DFT results

DFT-PBEsol predicts that chalcopyrite AgAlS2 (remark: without LO-TO splitting) has a top optical phonon of 435 cm⁻¹.